First-principles data

Within r²SCAN+rVV10, the reaction Ru(chd)(CO)3 → Ru(chd)(CO)2* + CO* (Ru(chd)(CO)3 = tricarbonyl(1,3-cyclohexadiene)ruthenium) at a full inhibitor layer of trimethoxy(propyl)silane (bound by Si(nPr)(OMe)3 → SiC6H15O3* + ½ H2; 1.9 per nm²), less one molecule per cell, on Ru(0001) (clean surface) (1.57 nm² of surface per supercell) (remark: an unconfirmed saddle) is found to have a Bader charge of the reacting C atom at the transition state of 0.47 e.